First-principles data

ferroelectric orthorhombic (Pca2_1) Hf0.5Zr0.5O2(111) sandwiched between short-circuited Ir(111) electrodes, 6 cation planes thick, ordered alloy, fcc Ir strained to fit the film, abrupt single-domain model, polarization counted from cubic fluorite, polarized from bottom to top, with one O vacancy just under cation plane 3 from the bottom (by its place in the cubic fluorite), on a site that is fourfold in the bulk, one per 45 Å², neutral cell by r²SCAN+rVV10 (remark: not checked against measurements) -> d(vacancy–nearest Zr) after relaxation 2.24 Å, d(vacancy–nearest O) after relaxation 2.02 Å, d(vacancy–nearest Hf) after relaxation 2.31 Å